Simulation summary

ScAl2B3N6 (P31m) / HSEsol / computed bandgap: 4.82 eV
La2AsTe (P4/mmm), (110) surface, 15.6 Å film / r2SCAN+SOC / work function φ: 2.81 eV
trigonal HgZn₂SeTe₂ (P3m1) / HISS / computed maximum gap around the Fermi energy: 0.782 eV / computed E_LUMO − E_HOMO: 0.782 eV
tetragonal SiGeS₄ (I4₁/a) / r2SCAN+D3(BJ) / volume: 21.4 Å³/atom
tetragonal LaYBi (I4/mmm) / r2SCAN / electronic density of states near the Fermi level (within about 0.4 eV): 0.918 states/eV per atom
(110)-oriented tetragonal MgIr₄ surface (I4/m), 4.3 Å slab / PBEsol / surface energy per unit area: 2.95 J m⁻²
V7Ni (Im-3m), Co substituting for Ni, 1 in 4 / rev-vdW-DF2 (remark: doubtful: it includes the strain energy of another functional's geometry) / substitution energy: -0.25 eV
tetragonal TiW₂Al₅ (P4/mmm), Al_W[0] (next to 12 Al), cell size N_atoms = 32 / N12 / electronic density of states near the Fermi level (within about 0.4 eV): 0.542 states/eV per atom
Pb₄CdTe₅, slab cut parallel to the (100) plane, approximately 8 Å thick, {322} in cubic notation / HSE06 / E_vac − E_CBM: 3.99 eV
tetragonal Ca₃YPt₄ (I4/mmm), Ca_Y[0], cell size N_atoms = 32 / PBEsol / electronic density of states near the Fermi level (within about 0.4 eV): 0.295 states/eV per atom
(111)-oriented antifluorite Mg₂Ge surface, 11.0 Å slab / PBEsol+D3(BJ) (remark: doubtful: it includes the strain energy of another functional's geometry) / surface energy per unit area: 0.92 J m⁻²
rhombohedral Mn₃WO₆ (R-3), v_W[0] (site 2 of 2), cell size N_atoms = 40 / PBEsol (remark: not the ground state) / cell spin magnetic moment: 53.99 μ_B / maximum local spin moment: 3.985 μ_B
orthorhombic perovskite SrSnO₃ (Pnma), Ba_Sr, 1/8 substitution / optB88-vdW (remark: doubtful: it includes the strain energy of another functional's geometry) / substitution energy: 0.31 eV
orthorhombic Zn₂InSiAs₄ (Fmm2) / TASK / computed bandgap: 0.00 eV
(100)-oriented tetragonal CaAu₂Si₂ surface (I4/mmm), 6.5 Å slab / HSE12+SOC (remark: doubtful) / electronic density of states near the Fermi level (within about 0.2 eV): 0.198 states/eV per atom
trigonal Ta₃NbV₂C₆ (P3m1), Va_C[0] (site 1 of 6), cell size N_atoms = 48 / r2SCAN / average outward displacement of the defect's nearest neighbors: 0.029 Å / largest displacement of a host atom: 0.077 Å
Zr2CSi (Pmn21), (100) surface, 4.8 Å film / r2SCAN (remark: doubtful: it includes the strain energy of another functional's geometry) / surface energy per unit area: 1.86 J m⁻²
orthorhombic CsCdZn₃As₃ (Pmm2), Ga_Zn (site 2 of 3), 1/12 substitution / LDA / computed E_LUMO − E_HOMO: 0.000 eV
(010)-oriented orthorhombic Cd₄HgS₃Se₂ surface (Imm2), 10.5 Å slab / HSE06 / mean distance to the closest neighbouring atom: 2.546 Å / separation of the film's two opposite outermost atomic planes: 8.790 Å / minimum atomic pair distance r_min: 2.497 Å
ferroelectric LiTaO₃ (R3c), Ga_Li, 1/8 substitution / LAK (remark: doubtful: it includes the strain energy of another functional's geometry) / substitution energy: 5.15 eV
La2Ir4CuGa3 (P-4m2), neutral Ga vacancy (4-fold site), 30-atom cell / r2SCAN / average outward displacement of the defect's nearest neighbors: 0.040 Å / largest displacement of a host atom: 0.117 Å
(100)-oriented tetragonal Mg₂Cd₃S₅ surface (I-4m2), 4.1 Å slab / PET-OMat-S (machine-learned potential) / surface energy per unit area: 0.36 J m⁻²
Pd2Ni (I4/mmm), (100) surface, 5.4 Å film / r2SCAN / work function φ: 4.64 eV
trigonal NaSnGaF₆ (P312), v_F[0], cell size N_atoms = 27 / PBEsol / cell spin magnetic moment: 1 μ_B / maximum local spin moment: 0.159 μ_B